Computed values

tetragonal ZrPd2In (space group P4/mmm, No. 123) | GGA-PBEsol | ΔH_f: -0.63 eV/atom
tetragonal Mn4Co3Ni (space group I4/mmm, No. 139) | GGA-PBEsol | ΔH_f: 0.04 eV/atom
monoclinic BaCoTaO5 (space group C2/c, No. 15) | GGA-PBEsol | ΔH_f: -2.34 eV/atom
monoclinic BeHg4Se3TeS (space group C2, No. 5) | GGA-PBEsol | ΔH_f: -0.23 eV/atom